Calculated properties

amorphous InGaZnO4, O atom (bonded to 2 Ga and 2 Zn; 3.17 Å from the defect) at an O vacancy holding one H (charge -1; as H on metal; the missing O was bonded to 1 In and 3 Ga; nearest metals Ga at 2.0 Å, Ga at 2.2 Å, Ga at 2.5 Å, In at 2.5 Å and In at 2.9 Å); r²SCAN (remark: not checked against measurements; a learned potential made the glass; metals trap two of the electrons, and in HSE06 such forms are almost never as stable as charge +1; without the cell's charged background, about 0.2 eV higher per unit of positive charge; with the core hole its sign may differ); initial-state chemical shift of the O 1s binding energy from its mean in the defect-free film 0.35 eV; change in the atom's initial-state O 1s binding energy on introducing the defect 0.10 eV
dried a-SiO2 slab with a free OH coverage of 1.4 nm⁻² and strained Si exposed at the surface, Cl atom (bonded to Si of the surface) of reacted ZrCl4 (split into Cl3Zr (on O) and Cl (on Si)), adsorbed at an areal density of 0.69/nm²; PBEsol ΔSCF on r²SCAN+rVV10 geometries (remark: its lab check passed, but had no case like this; one small patch, and a learned potential made the glass; the surface is metastable, as it has a lower form; other products may be lower); Cl 2p3/2 XPS binding energy referred to the vacuum level of the surface before adsorption and calibrated to a single measured peak 205.96 eV